Simulation summary

Pt4SeS7 (P3m1); PBE+D3(BJ); lowest zone-center optical phonon frequency (negative if imaginary) 116.3 cm^-1
C (Fd-3m), Si substituting for C, 1 in 54; GGA-PBEsol; substitution energy E$_{sub}$ 4.42 eV